First-principles data

the gas-phase dissociation WCl3Br⁺ → WCl2Br + Cl⁺ by ωB97M-V//ωB97X-D3(BJ) (remark: not checked against measurements) => energy of dissociation at 0 K 8.62 eV
dissociation of SiH3(CF3)⁺ into SiH3 and CF3⁺ in the gas phase by ωB97M-V//ωB97X-D3(BJ) (remark: not checked against measurements; the ion is at best metastable) => energy of dissociation at 0 K 1.81 eV
the gas-phase dissociation PhNHMe⁺ → Ph + NHMe⁺ (rearranged), parent molecule: N-methylaniline by ωB97M-V//ωB97X-D3(BJ) (remark: not checked against measurements) => energy of dissociation at 0 K 2.94 eV
the gas-phase dissociation OsCp⁻ → Os + Cp⁻ by ωB97M-V//ωB97X-D3(BJ) (remark: not checked against measurements; a ground state's spin is unsure) => energy of dissociation at 0 K 2.00 eV
gas-phase dissociation InCl(NH3)⁻ (in loosely held pieces) → In(NH3)⁻ (as loosely held pieces) + Cl by ωB97M-V//ωB97X-D3(BJ) (remark: not checked against measurements) => energy of dissociation at 0 K 4.64 eV
the gas-phase dissociation InMe(nPr)⁻ → In(nPr) + CH3⁻ by ωB97M-V//ωB97X-D3(BJ) (remark: not checked against measurements) => energy of dissociation at 0 K 2.37 eV
unimolecular decomposition CuF⁻ → Cu⁻ + F in vacuum by ωB97M-V//ωB97X-D3(BJ) (remark: not checked against measurements) => energy of dissociation at 0 K 4.32 eV
gas-phase dissociation Co(tmeda)⁻ (in loosely held pieces) → Co⁻ + tmeda, tmeda: tetramethylethylenediamine by ωB97M-V//ωB97X-D3(BJ) (remark: not checked against measurements) => energy of dissociation at 0 K 0.24 eV
gas-phase dissociation W(O)Me⁺ → WO + CH3⁺ by ωB97M-V//ωB97X-D3(BJ) (remark: not checked against measurements; a ground state's spin is unsure) => energy of dissociation at 0 K 4.83 eV
the gas-phase dissociation SiOBr⁻ → SiBr⁻ + O by ωB97M-V//ωB97X-D3(BJ) (remark: not checked against measurements) => energy of dissociation at 0 K 7.65 eV
gas-phase dissociation InMe(OEt)⁻ → InMe⁻ + OEt by ωB97M-V//ωB97X-D3(BJ) (remark: not checked against measurements; a structure keeps a stray imaginary mode) => energy of dissociation at 0 K 3.44 eV
gas-phase dissociation TiCpBr2⁺ → TiBr2 + Cp⁺ by ωB97M-V//ωB97X-D3(BJ) (remark: not checked against measurements) => energy of dissociation at 0 K 4.38 eV